compound & symmetry & system & method & remark & result \\
\hline
IrBi2 & P21/c & negative charge carriers (e⁻) & HSE06 + spin-orbit coupling & - & Seebeck coefficient at 900 K (doping 1e+18 per cm³) -4 μV/K; Seebeck coefficient at 900 K (doping 1e+19 per cm³) -29 μV/K; Seebeck coefficient at 900 K (doping 1e+20 per cm³) -165 μV/K; Seebeck coefficient at 900 K (doping 1e+21 per cm³) -118 μV/K \\
Ba(OH)2·3H2O & Pnma & - & r²SCAN+rVV10 & - & vibrational free energy (50 K) 200 meV/atom; vibrational free energy (100 K) 199 meV/atom; vibrational free energy (200 K) 192 meV/atom; vibrational free energy (298 K) 180 meV/atom; vibrational free energy (600 K) 121 meV/atom; vibrational free energy (1000 K) 3 meV/atom \\
ZnP & P-1 & at 600 K & r²SCAN & - & median free path (heat carriers) 20 nm; median speed (heat carriers) 2.9 km/s; median lifetime (heat carriers) 7.0 ps \\
Ag2ZnSiTe4 & I-4 & - & r²SCAN and r²SCAN+rVV10 & signs depend on the cell's orientation & electrons' part of the Pockels coefficient (r41) -5.24 pm/V; electrons' part of the Pockels coefficient (r63) -5.21 pm/V; electrons' part of the Pockels coefficient (r51) 0.39 pm/V; electrons' part of the Pockels coefficient (r13) 0.38 pm/V \\
perovskite cesium cadmium fluoride & - & - & r²SCAN & - & rms displacement along one axis at 0 K (Cs) 0.044 Å; rms displacement along one axis at 0 K (Cd) 0.037 Å; rms displacement along one axis at 0 K (F) 0.073 Å \\
Ba3CaO4 & Amm2 & - & r²SCAN & - & volume 20.1 Å³/atom \\
Y3In3TiS8 & R-3m & valence-band holes & r²SCAN + spin-orbit coupling & The undoped crystal's own electrons and holes change the coefficient by 10 μV/K or more up to 10¹⁹ per cm³ at 300 K, up to 10¹⁹ at 600 K and up to 10²⁰ at 900 K, and the second set's often at heavier doping and lower temperature too. Those values hang on the gap, and on giving electrons and holes the same relaxation time. r2SCAN usually makes a gap too narrow. HSE06 gives these bands a gap of 0.30 eV & Seebeck coefficient at 300 K (doping 1e+18 per cm³) 68 μV/K; Seebeck coefficient at 300 K (doping 1e+19 per cm³) 97 μV/K; Seebeck coefficient at 300 K (doping 1e+20 per cm³) 50 μV/K \\
VWSe2S2 & P-6m2 & - & r²SCAN+rVV10 & - & rms displacement at 298 K (V, c) 0.096 Å; rms displacement at 298 K (V, perpendicular to c) 0.070 Å; rms displacement at 298 K (W, c) 0.076 Å; rms displacement at 298 K (W, perpendicular to c) 0.059 Å; rms displacement at 298 K (Se, c) 0.091 Å; rms displacement at 298 K (Se, perpendicular to c) 0.080 Å \\